Relaxed structures from a DFT study of these cases:
- an O vacancy with added S near the interface of monoclinic HfO2(001) on amorphous SiO2
- an O vacancy near the interface of monoclinic HfO2(001) on amorphous SiO2

They can include metastable forms and reference structures, such as a clean host or a free molecule. Learned potentials proposed many of the starting structures, and made any amorphous part.

A periodic cell (Hf50O177SSi39, charge +4), relaxed in r2SCAN:
267
Lattice="11.4649 0 0 0.1224 11.5557 0 0 0 26.6217" pbc="T T T"
O 0.54 4.075 0.035
O 10.479 1.836 0.082
O 2.899 8.636 0.08
O 7.945 8.844 0.092
O 3.431 11.306 0.083
O 1.2 6.735 0.213
O 6.11 4.143 0.285
O 2.784 2.277 0.517
O 9.658 5.284 0.546
O 0.605 9.302 0.5
O 7.445 0.238 0.633
Hf 5.673 11.385 0.606
O 5.493 6.967 0.739
Hf 3.573 6.768 0.883
Hf 10.006 9.012 0.928
Hf 0.774 2.233 1.181
Hf 7.736 4.499 1.187
Hf 4.694 3.181 1.343
Hf 9.127 0.784 1.361
Hf 0.137 5.585 1.549
Hf 2.401 10.088 1.523
Hf 6.844 7.982 1.625
O 1.182 0.301 1.783
O 8.281 2.692 1.788
O 3.586 4.904 1.766
O 5.833 9.701 1.852
O 10.642 7.359 2.01
O 5.467 1.469 2.37
O 10.139 10.693 2.401
O 0.911 3.772 2.536
O 7.763 6.162 2.45
O 3.279 8.342 2.569
O 10.811 1.756 2.726
O 8.615 8.672 2.705
O 6.285 4.047 2.805
O 3.854 10.969 2.763
O 1.64 6.274 2.869
O 3.523 2.845 3.249
O 8.154 0.563 3.287
O 10.341 5.124 3.252
O 1.267 9.729 3.324
O 5.898 7.57 3.48
Hf 7.133 2.293 3.619
Hf 0.326 11.544 3.615
Hf 2.61 4.611 3.667
Hf 9.493 6.964 3.666
Hf 4.844 9.326 3.669
Hf 3.978 1.047 3.984
Hf 8.677 10.293 4.045
Hf 10.854 3.349 4.112
Hf 6.301 5.685 4.131
Hf 1.77 7.913 4.123
O 1.942 0.752 4.439
O 6.657 10.04 4.426
O 8.844 3.058 4.484
O 4.298 5.404 4.504
O 11.227 7.585 4.578
O 5.861 1.294 5.034
O 1.305 3.594 5.126
O 8.184 5.924 5.114
O 10.55 10.521 5.056
O 3.669 8.223 5.166
O 11.14 1.452 5.322
O 4.366 10.701 5.307
O 6.57 3.766 5.37
O 8.924 8.37 5.371
O 2.041 6.059 5.456
O 8.284 11.268 5.929
O 3.594 1.976 5.961
O 10.488 4.373 5.975
O 5.924 6.586 6.084
O 1.403 8.886 6.093
Hf 1.591 1.709 6.241
Hf 6.3 10.972 6.227
Hf 8.463 4.065 6.286
Hf 10.845 8.612 6.315
Hf 3.909 6.347 6.36
Hf 9.896 0.42 6.648
Hf 3.191 9.687 6.63
Hf 5.331 2.724 6.679
Hf 7.686 7.34 6.739
Hf 0.745 5.044 6.762
O 8.947 2.236 7.096
O 4.317 4.49 7.136
O 6.64 9.1 7.078
O 2.063 11.318 7.099
O 11.287 6.836 7.252
O 6.226 1.024 7.663
O 10.92 10.283 7.657
O 1.637 3.339 7.751
O 8.547 5.678 7.769
O 0.074 1.319 7.933
O 3.777 8.049 7.897
O 4.745 10.532 7.893
O 7 3.638 7.967
O 9.34 8.202 8.023
O 2.446 5.887 8.077
O 8.865 0.121 8.502
O 4.372 2.415 8.608
O 11.17 4.748 8.678
O 6.588 7.032 8.726
Hf 7.898 1.89 8.843
Hf 3.304 4.083 8.922
Hf 5.654 8.822 8.888
Hf 0.983 11.223 8.882
Hf 10.195 6.518 9.04
Hf 4.72 0.537 9.261
Hf 9.381 9.863 9.261
Hf 0.11 2.9 9.363
Hf 7.052 5.182 9.384
O 2.688 0.427 9.526
Hf 2.482 7.241 9.568
O 7.415 9.623 9.613
O 2.28 9.418 9.705
O 9.588 2.491 9.848
O 5.031 4.854 9.874
O 0.49 7.257 9.959
O 11.192 10.109 10.193
O 6.603 0.83 10.268
O 2.032 2.982 10.363
O 8.899 5.378 10.358
O 0.362 1.035 10.501
O 7.271 3.283 10.524
O 5.209 10.181 10.464
O 2.71 5.44 10.625
O 4.352 7.618 10.595
O 9.535 7.907 10.819
O 8.995 10.979 11.091
O 4.327 1.384 11.189
S 1.875 9.985 11.19
O 11.219 3.796 11.278
Hf 2.315 1.106 11.418
Hf 7.114 10.63 11.439
Hf 9.165 3.681 11.559
O 6.655 5.965 11.611
Hf 4.676 5.695 11.697
Hf 6.137 2.196 11.825
Hf 11.358 8.285 11.829
Hf 10.59 0.071 11.871
Hf 1.559 4.35 12.048
O 3.174 10.307 12.004
O 6.871 8.646 12.077
Hf 4.833 8.97 12.174
Hf 8.263 7.014 12.344
O 1.726 7.415 12.366
O 4.898 3.746 12.537
O 10.823 9.913 12.743
O 7.282 0.734 12.854
O 9.693 1.702 12.861
O 2.505 2.703 12.899
O 0.91 0.512 13.025
O 7.637 3.123 13.035
O 9.306 5.116 12.999
O 5.599 10.618 13.106
O 3.059 5.363 13.177
O 10.485 7.202 13.288
O 4.233 7.437 13.269
O 0.478 5.038 13.504
Si 3.941 2.95 13.641
Si 2.681 6.908 13.573
O 4.785 1.529 13.711
Si 8.281 1.771 13.697
Si 10.543 5.679 13.938
O 1.575 9.804 14.241
O 8.012 7.196 14.262
Si 5.119 0.024 14.365
Si 0.917 11.295 14.468
O 2.17 7.372 15.028
O 10.859 11.165 15.032
O 3.815 3.543 15.075
O 4.008 10.87 15.068
O 8.206 1.75 15.304
O 6.236 0.231 15.463
O 10.374 5.348 15.497
Si 1.544 8.793 15.536
O 8.936 9.309 15.493
O 1.681 0.443 15.628
Si 8.241 7.843 15.74
O 11.455 8.737 15.934
Si 10.338 9.929 16.001
Si 6.912 1.435 16.313
Si 2.974 11.076 16.312
O 5.961 2.752 16.383
O 6.79 7.942 16.395
Si 4.572 3.607 16.517
O 2.413 9.585 16.664
O 4.774 5.181 16.752
O 9.12 7.028 16.841
Si 10.282 5.916 17.039
O 3.514 0.317 17.522
O 3.517 2.964 17.531
O 0.223 6.594 17.459
O 10.223 10.492 17.48
O 4.6 7.747 17.622
O 7.201 0.855 17.778
Si 6.099 8.371 17.79
O 6.327 9.961 17.849
Si 4.232 6.188 17.921
O 2.654 6.025 18.091
O 10 4.798 18.202
Si 3.102 1.656 18.381
O 1.525 1.587 18.665
Si 1.234 6.433 18.722
Si 7.027 11.108 18.759
Si 10.062 10.643 19.084
O 5.029 5.696 19.232
O 6.687 7.735 19.17
O 8.466 10.696 19.381
O 10.712 0.425 19.516
O 1.373 7.804 19.54
O 4 1.711 19.695
Si 10.732 4.446 19.659
O 0.652 5.283 19.685
Si 0.404 1.495 19.848
O 10.766 9.402 19.846
O 11.097 2.901 19.878
O 5.933 11.352 19.91
Si 6.186 6.468 20.052
O 7.431 5.497 20.327
O 1.81 10.2 20.444
Si 0.748 8.967 20.451
Si 4.823 0.779 20.723
O 9.829 4.863 20.933
O 1.195 1.073 21.221
O 5.86 1.705 21.524
O 5.496 6.841 21.481
O 3.671 0.021 21.603
Si 8.361 5.011 21.558
Si 2.185 11.289 21.602
O 5.25 4.196 21.951
O 0.564 8.501 22.002
O 7.776 3.588 22.133
Si 6.273 3.005 22.357
Si 5.05 5.696 22.536
O 8.328 6.151 22.74
O 1.683 10.637 23.029
O 3.55 5.806 23.069
Si 0.748 9.328 23.378
O 6.07 2.497 23.901
O 5.991 5.804 23.856
Si 7.389 6.559 24.005
O 10.771 9.763 23.962
O 10.139 0.677 24.304
O 1.698 4.694 24.341
O 7.13 8.13 24.257
O 11.239 2.973 24.392
Si 3.219 5.157 24.516
O 8.276 10.41 24.485
O 3.53 1.409 24.572
O 1.348 8.393 24.569
O 10.689 5.481 24.754
Si 9.81 10.747 24.774
Si 4.806 2.419 24.872
O 4.11 3.865 24.952
Si 0.328 4.348 25.034
Si 11.085 1.602 25.174
Si 7.28 9.393 25.256
O 8.111 5.992 25.369
O 1.118 1.08 25.691
O 3.462 6.211 25.672
O 5.94 10.172 25.689
Si 9.672 6.184 25.777
Si 2.758 1.081 25.956
O 10.139 7.693 26.016
Si 1.4 8.21 26.161
O 5.208 1.801 26.355
O 9.97 10.764 26.411

A periodic cell (Hf50O177SSi39, charge +4), relaxed in r2SCAN:
267
Lattice="11.4649 0 0 0.1224 11.5557 0 0 0 26.6217" pbc="T T T"
O 0.533 4.065 0.026
O 10.477 1.827 0.077
O 2.885 8.619 0.084
O 7.931 8.836 0.105
O 3.431 11.298 0.093
O 1.174 6.726 0.187
O 6.103 4.136 0.283
O 2.777 2.269 0.503
O 9.649 5.277 0.541
O 0.592 9.299 0.482
O 7.438 0.239 0.607
Hf 5.67 11.377 0.615
O 5.469 6.973 0.756
Hf 3.553 6.753 0.896
Hf 9.997 9.002 0.93
Hf 0.771 2.22 1.175
Hf 7.728 4.488 1.185
Hf 4.688 3.161 1.34
Hf 9.117 0.774 1.352
Hf 0.13 5.573 1.537
Hf 2.394 10.071 1.525
Hf 6.817 7.992 1.646
O 1.184 0.293 1.781
O 8.275 2.68 1.786
O 3.585 4.88 1.757
O 5.819 9.713 1.887
O 10.641 7.352 2.008
O 5.454 1.444 2.368
O 7.745 6.152 2.449
O 10.122 10.683 2.397
O 0.902 3.76 2.524
O 3.276 8.332 2.585
O 10.805 1.739 2.718
O 8.605 8.658 2.712
O 6.281 4.025 2.802
O 1.647 6.26 2.834
O 3.822 10.938 2.809
O 3.5 2.814 3.228
O 10.324 5.103 3.228
O 8.125 0.541 3.261
O 1.219 9.698 3.271
O 5.882 7.559 3.499
Hf 7.118 2.271 3.617
Hf 0.317 11.524 3.603
Hf 2.604 4.594 3.652
Hf 9.49 6.947 3.658
Hf 4.816 9.318 3.728
Hf 3.956 1.028 3.998
Hf 8.658 10.291 4.046
Hf 10.849 3.336 4.098
Hf 6.312 5.671 4.119
Hf 1.763 7.908 4.106
O 1.923 0.719 4.448
O 8.838 3.026 4.484
O 4.312 5.367 4.483
O 6.641 10.009 4.455
O 11.22 7.52 4.592
O 5.842 1.27 5.037
O 1.288 3.591 5.104
O 8.198 5.902 5.108
O 10.535 10.51 5.055
O 3.64 8.195 5.204
O 11.13 1.45 5.315
O 6.563 3.734 5.369
O 2.045 6.035 5.419
O 8.929 8.355 5.373
O 4.348 10.663 5.394
O 3.574 2.008 5.92
O 8.265 11.301 5.893
O 10.479 4.378 5.958
O 1.364 8.954 5.964
O 5.956 6.554 6.077
Hf 1.577 1.685 6.242
Hf 6.278 10.944 6.25
Hf 8.459 4.045 6.269
Hf 3.938 6.32 6.318
Hf 10.843 8.593 6.302
Hf 9.893 0.415 6.633
Hf 5.314 2.679 6.669
Hf 0.747 5.031 6.726
Hf 7.707 7.322 6.744
Hf 3.102 9.613 6.764
O 8.968 2.249 7.117
O 4.333 4.461 7.146
O 6.707 9.098 7.117
O 2.133 11.402 7.145
O 11.341 6.839 7.282
O 6.196 1.015 7.675
O 1.619 3.331 7.727
O 10.885 10.265 7.67
O 8.571 5.644 7.774
O 0.077 1.261 7.937
O 4.004 7.901 7.86
O 6.988 3.612 7.966
O 2.43 5.887 8.007
O 9.367 8.177 8.022
O 4.761 10.474 7.986
O 8.798 0.111 8.416
O 4.225 2.313 8.583
O 1.973 9.207 8.645
O 11.177 4.712 8.687
O 6.647 7.008 8.745
Hf 7.882 1.867 8.828
Hf 3.28 4.08 8.867
Hf 5.726 8.805 8.917
Hf 1.029 11.042 8.889
Hf 10.235 6.507 9.036
Hf 9.398 9.907 9.204
Hf 4.665 0.496 9.318
Hf 0.083 2.83 9.315
Hf 2.501 7.381 9.349
Hf 7.096 5.157 9.358
O 7.449 9.618 9.663
O 2.706 0.068 9.829
O 5.047 4.77 9.847
O 9.588 2.45 9.856
O 0.502 7.253 10.072
O 6.525 0.845 10.275
O 2.013 2.944 10.331
O 8.91 5.346 10.377
O 0.413 0.913 10.48
O 7.282 3.268 10.528
O 2.686 5.449 10.548
O 4.422 7.585 10.646
O 5.264 10.114 10.589
O 9.428 7.858 10.758
O 8.98 11.232 10.916
O 4.274 1.436 11.222
O 11.238 3.715 11.302
O 1.15 9.943 11.274
Hf 2.255 1.211 11.446
Hf 7.193 10.697 11.429
S 2.387 9.141 11.502
Hf 9.178 3.643 11.563
Hf 4.649 5.678 11.576
O 6.618 6.018 11.614
Hf 11.085 8.404 11.721
Hf 10.553 0.097 11.845
Hf 6.108 2.237 11.823
Hf 1.544 4.414 11.958
O 7.149 8.716 12.182
Hf 5.167 8.866 12.283
O 3.287 9.97 12.333
Hf 8.27 6.944 12.379
O 1.82 7.947 12.5
O 4.863 3.782 12.552
O 10.449 9.953 12.708
O 7.262 0.789 12.854
O 9.662 1.755 12.861
O 2.47 2.816 12.918
O 0.886 0.547 13.039
O 7.6 3.175 13.045
O 9.365 5.082 13.008
O 3.011 5.597 13.047
O 5.667 10.607 13.181
O 0.538 5.325 13.348
O 10.371 7.279 13.262
O 4.307 7.583 13.496
O 4.728 1.54 13.731
Si 8.252 1.827 13.706
Si 3.923 2.979 13.654
Si 2.785 7.061 13.684
Si 10.566 5.759 13.902
O 7.948 7.088 14.298
O 1.45 9.864 14.287
Si 5.094 0.038 14.39
Si 0.848 11.371 14.5
O 10.782 11.206 15.037
O 3.811 3.645 15.058
O 2.087 7.438 15.067
O 3.958 10.908 15.075
O 8.176 1.792 15.312
O 6.191 0.285 15.498
O 10.487 5.392 15.457
O 8.882 9.273 15.456
Si 1.457 8.867 15.587
O 1.629 0.508 15.651
Si 8.203 7.802 15.739
O 11.378 8.781 15.993
Si 10.243 9.96 15.993
Si 6.884 1.489 16.33
Si 2.932 11.136 16.321
O 5.942 2.815 16.384
O 6.771 7.928 16.427
Si 4.558 3.676 16.513
O 2.354 9.652 16.689
O 4.761 5.248 16.758
O 9.108 6.988 16.816
Si 10.309 5.923 17.014
O 3.492 0.374 17.52
O 3.495 3.018 17.511
O 0.218 6.636 17.466
O 10.074 10.531 17.463
O 4.581 7.808 17.648
O 7.176 0.912 17.795
Si 6.094 8.407 17.812
O 6.36 9.992 17.838
Si 4.219 6.244 17.937
O 2.642 6.067 18.092
O 10.027 4.79 18.161
Si 3.088 1.718 18.379
O 1.512 1.65 18.664
Si 1.223 6.463 18.732
Si 7.007 11.155 18.769
Si 10.018 10.683 19.077
O 5.008 5.741 19.243
O 6.667 7.779 19.2
O 8.434 10.769 19.434
O 10.713 0.45 19.466
O 1.353 7.833 19.549
Si 10.722 4.465 19.643
O 3.986 1.773 19.691
O 0.645 5.298 19.678
Si 0.386 1.524 19.84
O 10.742 9.434 19.81
O 11.067 2.921 19.887
O 5.873 11.373 19.884
Si 6.169 6.501 20.071
O 7.408 5.519 20.321
Si 0.715 9.002 20.443
O 1.78 10.233 20.435
Si 4.794 0.817 20.713
O 9.806 4.9 20.899
O 1.162 1.096 21.216
O 5.854 1.72 21.507
Si 8.345 5.029 21.547
O 5.483 6.859 21.503
O 3.638 0.062 21.589
Si 2.156 11.316 21.599
O 5.241 4.207 21.946
O 0.525 8.534 21.99
O 7.767 3.6 22.116
Si 6.265 3.016 22.351
Si 5.039 5.702 22.546
O 8.315 6.161 22.733
O 1.661 10.656 23.022
O 3.54 5.81 23.077
Si 0.73 9.342 23.376
O 6.063 2.495 23.889
O 5.985 5.795 23.862
Si 7.38 6.556 24.008
O 10.755 9.764 23.968
O 10.121 0.673 24.306
O 1.686 4.693 24.331
O 7.118 8.124 24.263
O 11.239 2.961 24.384
Si 3.208 5.148 24.519
O 8.257 10.403 24.494
O 3.53 1.388 24.567
O 1.346 8.403 24.555
O 10.675 5.468 24.747
Si 9.791 10.746 24.781
Si 4.801 2.407 24.866
O 4.096 3.849 24.934
Si 0.319 4.34 25.028
Si 11.082 1.592 25.17
Si 7.266 9.383 25.269
O 8.103 5.98 25.363
O 1.114 1.06 25.682
O 3.454 6.189 25.684
O 5.922 10.152 25.702
Si 9.663 6.177 25.773
Si 2.754 1.065 25.952
O 10.122 7.688 26.009
Si 1.387 8.205 26.149
O 5.205 1.794 26.348
O 9.956 10.76 26.415

A periodic cell (Hf50O177SSi39, charge +5, net moment 1 μB), relaxed in r2SCAN:
267
Lattice="11.4649 0 0 0.1224 11.5557 0 0 0 26.6217" pbc="T T T"
O 0.546 4.082 0.024
O 10.488 1.813 0.089
O 1.281 6.73 0.137
O 2.943 8.648 0.092
O 7.953 8.807 0.079
O 3.445 11.32 0.075
O 6.135 4.149 0.295
O 2.794 2.284 0.541
O 9.672 5.264 0.53
O 0.632 9.274 0.492
O 7.458 0.216 0.633
Hf 5.684 11.375 0.625
O 5.369 6.985 0.734
Hf 10.009 8.994 0.931
Hf 3.481 6.805 1.105
Hf 0.782 2.215 1.183
Hf 7.764 4.464 1.195
Hf 9.136 0.758 1.37
Hf 4.727 3.174 1.371
Hf 2.421 10.11 1.529
Hf 0.116 5.544 1.564
Hf 6.818 7.938 1.587
O 1.193 0.291 1.78
O 8.299 2.658 1.795
O 3.617 4.883 1.782
O 5.86 9.681 1.857
O 10.685 7.338 2.002
O 5.481 1.449 2.381
O 7.76 6.146 2.42
O 10.155 10.663 2.401
O 0.918 3.772 2.533
O 3.294 8.344 2.581
O 10.83 1.739 2.729
O 8.614 8.64 2.683
O 6.304 4.018 2.81
O 1.715 6.289 2.79
O 3.882 10.954 2.761
O 10.351 5.106 3.225
O 8.171 0.538 3.292
O 3.544 2.838 3.271
O 1.288 9.723 3.32
O 5.894 7.543 3.454
Hf 7.149 2.267 3.637
Hf 0.335 11.533 3.631
Hf 2.618 4.588 3.685
Hf 9.493 6.957 3.663
Hf 4.884 9.323 3.687
Hf 3.991 1.033 4.003
Hf 8.691 10.267 4.048
Hf 10.862 3.324 4.127
Hf 6.309 5.663 4.133
Hf 1.767 7.913 4.143
O 1.954 0.736 4.44
O 6.674 10.018 4.433
O 8.858 3.044 4.484
O 4.304 5.394 4.496
O 11.234 7.563 4.568
O 5.875 1.282 5.042
O 1.315 3.577 5.122
O 8.196 5.915 5.093
O 10.564 10.507 5.053
O 3.677 8.218 5.158
O 11.151 1.44 5.321
O 4.386 10.693 5.312
O 6.583 3.756 5.372
O 2.044 6.045 5.428
O 8.936 8.357 5.356
O 8.297 11.248 5.927
O 3.605 1.956 5.969
O 10.497 4.367 5.963
O 5.93 6.574 6.071
O 1.41 8.871 6.082
Hf 6.314 10.961 6.248
Hf 1.602 1.691 6.258
Hf 8.471 4.053 6.296
Hf 10.848 8.6 6.323
Hf 3.914 6.339 6.361
Hf 3.203 9.679 6.636
Hf 9.903 0.409 6.659
Hf 5.34 2.717 6.691
Hf 7.687 7.331 6.741
Hf 0.751 5.034 6.767
O 8.955 2.226 7.094
O 4.321 4.482 7.127
O 6.645 9.088 7.077
O 2.069 11.302 7.098
O 11.296 6.826 7.243
O 6.234 1.011 7.666
O 1.645 3.327 7.745
O 10.927 10.267 7.654
O 8.552 5.668 7.754
O 0.084 1.306 7.931
O 3.782 8.036 7.886
O 4.752 10.519 7.898
O 7.008 3.626 7.968
O 9.344 8.192 8.011
O 2.45 5.879 8.066
O 8.871 0.111 8.501
O 4.383 2.412 8.61
O 11.176 4.738 8.666
O 6.599 7.025 8.714
Hf 7.905 1.881 8.854
Hf 3.311 4.077 8.927
Hf 5.658 8.812 8.903
Hf 0.99 11.211 8.895
Hf 10.199 6.509 9.042
Hf 4.723 0.53 9.27
Hf 9.383 9.848 9.267
Hf 0.115 2.891 9.367
Hf 7.056 5.176 9.389
O 2.691 0.427 9.524
Hf 2.485 7.234 9.567
O 7.415 9.617 9.611
O 2.285 9.41 9.698
O 9.594 2.481 9.846
O 5.035 4.856 9.867
O 0.492 7.247 9.949
O 11.195 10.098 10.191
O 6.608 0.828 10.27
O 8.912 5.364 10.34
O 2.038 2.981 10.361
O 0.366 1.029 10.5
O 7.277 3.278 10.524
O 5.214 10.184 10.467
O 2.716 5.438 10.62
O 4.361 7.625 10.585
O 9.536 7.906 10.804
O 9 10.973 11.088
O 4.331 1.38 11.189
S 1.878 9.981 11.186
O 11.223 3.791 11.274
Hf 2.32 1.107 11.425
Hf 7.119 10.632 11.447
Hf 9.168 3.676 11.563
O 6.664 5.963 11.597
Hf 4.681 5.697 11.697
Hf 6.14 2.194 11.832
Hf 11.356 8.283 11.822
Hf 10.591 0.073 11.877
O 3.175 10.319 11.995
Hf 1.561 4.351 12.051
O 6.868 8.649 12.076
Hf 4.833 8.979 12.18
Hf 8.26 7.021 12.354
O 1.724 7.41 12.354
O 4.901 3.749 12.527
O 10.826 9.909 12.736
O 7.29 0.733 12.855
O 9.695 1.708 12.857
O 2.511 2.706 12.901
O 0.916 0.514 13.019
O 7.639 3.122 13.037
O 9.3 5.12 12.989
O 5.598 10.626 13.108
O 3.059 5.363 13.171
O 10.465 7.208 13.278
O 4.231 7.434 13.256
O 0.473 5.051 13.494
Si 3.948 2.961 13.644
Si 2.678 6.909 13.567
O 4.79 1.537 13.713
Si 8.286 1.772 13.702
Si 10.536 5.685 13.932
O 1.579 9.809 14.233
O 7.986 7.2 14.264
Si 5.12 0.031 14.373
Si 0.921 11.299 14.466
O 2.167 7.375 15.018
O 10.857 11.171 15.016
O 3.839 3.577 15.069
O 4.009 10.876 15.073
O 8.214 1.752 15.306
O 6.241 0.239 15.464
O 10.359 5.357 15.486
Si 1.54 8.796 15.528
O 8.93 9.315 15.47
O 1.68 0.447 15.626
Si 8.222 7.859 15.739
O 11.448 8.742 15.915
Si 10.331 9.934 15.983
Si 6.918 1.443 16.316
Si 2.97 11.078 16.315
O 5.969 2.762 16.381
O 6.777 7.981 16.403
Si 4.583 3.618 16.52
O 2.405 9.586 16.659
O 4.793 5.185 16.787
O 9.098 7.036 16.834
Si 10.261 5.926 17.027
O 0.198 6.609 17.447
O 3.502 0.315 17.531
O 3.515 2.962 17.512
O 10.21 10.493 17.463
O 4.578 7.759 17.61
O 7.201 0.868 17.782
Si 6.069 8.399 17.793
Si 4.209 6.203 17.925
O 6.283 9.991 17.864
O 2.629 6.025 18.058
O 9.978 4.806 18.185
Si 3.089 1.666 18.371
O 1.51 1.609 18.646
Si 1.216 6.44 18.702
Si 7.016 11.126 18.765
Si 10.05 10.649 19.066
O 6.642 7.771 19.184
O 4.964 5.745 19.274
O 8.455 10.692 19.371
O 10.698 0.433 19.493
O 1.373 7.812 19.519
Si 10.71 4.457 19.639
O 3.98 1.729 19.691
O 0.628 5.297 19.673
Si 0.384 1.51 19.823
O 10.759 9.409 19.831
O 11.072 2.913 19.865
O 5.945 11.396 19.932
Si 6.14 6.51 20.069
O 7.383 5.533 20.331
Si 0.744 8.976 20.423
O 1.8 10.214 20.424
Si 4.801 0.803 20.724
O 9.796 4.876 20.908
O 1.176 1.092 21.198
Si 8.334 5.034 21.536
O 5.472 6.878 21.518
O 3.65 0.034 21.597
O 5.799 1.742 21.562
Si 2.165 11.311 21.575
O 5.188 4.235 22.002
O 0.57 8.505 21.978
O 7.732 3.62 22.116
Si 6.236 3.045 22.366
Si 5.04 5.741 22.577
O 8.321 6.163 22.732
O 1.653 10.668 23.007
O 3.553 5.885 23.173
Si 0.751 9.34 23.343
O 6.072 2.567 23.927
O 5.99 5.828 23.892
Si 7.397 6.577 23.998
O 10.772 9.715 23.968
O 7.129 8.145 24.242
O 10.168 0.637 24.303
O 1.671 4.625 24.302
O 11.195 2.951 24.396
Si 3.16 5.119 24.527
O 1.409 8.426 24.533
O 8.281 10.414 24.496
O 3.537 1.483 24.587
O 10.692 5.477 24.735
Si 9.823 10.716 24.773
Si 4.828 2.462 24.909
O 4.121 3.926 25.038
Si 0.293 4.318 25.023
Si 11.089 1.575 25.18
Si 7.282 9.394 25.253
O 8.12 6.018 25.366
O 1.135 1.098 25.7
O 5.944 10.164 25.705
O 3.219 6.191 25.772
Si 9.68 6.178 25.767
Si 2.776 1.106 25.965
O 10.187 7.668 26.026
Si 1.465 8.26 26.116
O 5.225 1.813 26.374
O 9.988 10.731 26.412
